With DFT-r2SCAN, we obtain for an O atom (bonded to 1 In, 1 Ga and 1 Zn; 2.99 Å from the defect) at an O vacancy (charge +2; the missing O was bonded to 2 In, 1 Ga and 1 Zn; nearest metals Zn at 1.9 Å, Ga at 2.0 Å, In at 2.3 Å, In at 3.1 Å and In at 3.6 Å) in amorphous InGaZnO4 of low density (5.24 g/cm³) (remark: such values missed their lab check; a learned potential made the glass; includes a lasting rearrangement of the glass) a quadrupole coupling C_Q of ¹⁷O of 5.34 MHz and a field-gradient asymmetry η of 0.75.